DFT results

Compound	Space group	Case	Method	Remark	Result	measured
BeZn2SeTe2	Imm2	-	r²SCAN	doubtful	reciprocal of the direction-averaged inverse hole effective mass 0.296 mₑ	-
monoclinic C10H6Ga2F4N4	C2/m, No. 12	+3% uniaxial deformation along [001], cell otherwise fixed	HSE06+D3(BJ)	doubtful	reciprocal of the direction-averaged inverse hole effective mass 3.038 mₑ	-
rhombohedral Bi1 I1 Sr2	R-3m, No. 166	-	LDA	-	reciprocal of the direction-averaged inverse hole effective mass 0.322 mₑ; isotropic shear modulus μ (Hill approximation) 16.20 GPa; modulus of elasticity (Hill average) 40.79 GPa; elastic stiffness constant C11 53.50 GPa; elastic stiffness constant C12 16.92 GPa	-
tetragonal O2 Ti1	I4_1/a, No. 88	lattice fixed to that of NbO2	WC	-	reciprocal of the direction-averaged inverse hole effective mass 1.957 mₑ	unstrained O2 Ti1 (anatase, I41/amd): hole mass 0.8 m_e
α-AgGaO2	-	uniaxial [0001] strain of +0.8%	LDA	doubtful	reciprocal of the direction-averaged inverse hole effective mass 0.608 mₑ	-
orthorhombic ordered MgTe0.2Se0.8	Immm, No. 71	-	vdW-DF	-	reciprocal of the direction-averaged inverse hole effective mass 0.449 mₑ	-
monoclinic Cd5 S2 Te4 Zn1	Cm, No. 8	+3% biaxial strain parallel to (001), zero out-of-plane strain	r²SCAN	-	reciprocal of the direction-averaged inverse hole effective mass 0.250 mₑ; ⟨σ∥⟩ (tension positive) 2.861 GPa	-
monoclinic C2 Hg1 N2 Se2	P2_1/c, No. 14	uniaxial [010] strain of -2%	r²SCAN+D3(BJ)	doubtful	reciprocal of the direction-averaged inverse hole effective mass 1.185 mₑ	-
Be2Zn2STe3	Pmm2	at 2 GPa	r²SCAN	-	reciprocal of the direction-averaged inverse hole effective mass 0.315 mₑ; median optical transition energy 5.600 eV	-
tetragonal B1 In1 Li2 S4	I-4, No. 82	-	PBEsol	doubtful	reciprocal of the direction-averaged inverse hole effective mass 0.719 mₑ	-
trigonal ordered Cd0.75Zn0.25Se0.25Te0.75	P3m1, No. 156	-	MVS	-	reciprocal of the direction-averaged inverse hole effective mass 0.419 mₑ	-
pyrite-type GeN2	Pa-3	-3% uniaxial strain along [111], other dimensions held	PBEsol	doubtful	reciprocal of the direction-averaged inverse hole effective mass 0.487 mₑ	-